Calculated properties

With r2SCAN on HSE06 geometries, we obtain for the Rh interstitial (Rh(i)) in monoclinic HfO2 (charge 0, spin 1/2, about C1 symmetry, nucleus: O with 3 Hf at 2.10 to 2.14 Å and 1 Rh at 2.22 Å, 2.22 Å from the atom with the most spin) (remark: this charge is never the stable one; in a test radical the isotropic part was over 25% off the all-electron value) an isotropic part of the ¹⁷O hyperfine tensor of -53.0 MHz and an electron–nuclear dipolar coupling constant T for ¹⁷O (A∥ = A_iso + 2T) of -9.91 MHz.